First-principles data

## amorphous In-Ga-Zn oxide (In:Ga:Zn = 2:1:3), Zn atom (bonded to 4 O; 2.70 Å from the defect) at an O vacancy holding two H (charge +2; as one H on metal and a hydroxyl; the missing O was bonded to 1 Ga and 3 Zn; nearest metals Zn at 1.9 Å, Zn at 2.0 Å, Zn at 2.3 Å, Ga at 3.1 Å and Zn at 3.4 Å)
LAK on r2SCAN geometries results
remark: such values missed their lab check; a learned potential made the glass
⁶⁷Zn quadrupolar coupling constant C_Q: -21.6 MHz

## rhombohedral perovskite lanthanum aluminium oxide, La monovacancy, total magnetization (μB): 4 for q = +1, 3 for q = 0
DD-r2SCAN results
remark: the spin is unsure
mass-weighted atomic displacement between the relaxed +1 and 0 charge states: 3.02 amu^½ Å
maximum displacement of any atom between the q = +1 and q = 0 geometries: 0.22 Å

## beta-trisilicon tetranitride, complex of Si-site Al and Si-site B, lowest-energy configuration for each charge state
DD-r2SCAN results
remark: not checked against measurements
relaxation volume (charge state -1, electron reservoir at the VBM): -1.9 Å3
V_rel (q = -1, E_F = CBM): -4.2 Å3

## amorphous In-Ga-Zn oxide (In:Ga:Zn = 1:4:1), Zn atom (bonded to 4 O; 3.84 Å from the defect) at an O vacancy with one H 2.0 Å away (charge -1; as H on metal; the missing O was bonded to 1 In and 2 Ga; the metals nearest to the vacant site are Ga at 1.5 Å, In at 1.6 Å, Ga at 2.3 Å, Ga at 3.3 Å and Zn at 3.6 Å)
r²SCAN results
remark: such values missed their lab check; a learned potential made the glass; metals trap two of the electrons, and in HSE06 such forms are almost never as stable as charge +1
⁶⁷Zn quadrupolar coupling constant C_Q: 29.3 MHz
quadrupole asymmetry parameter η: 0.73